compound	system	theory	remark	site spin magnetisation (Voronoi-cell integration) [electrons]
Si-I	Pt_Si, charge -1, spin 1/2, about C1 symmetry, nucleus: Si with 4 Si at 2.35 to 2.38 Å, 3.76 Å from the atom with the most spin	r2SCAN on HSE06 geometries	not the lowest state that a search found; the ground state is unsure	0.027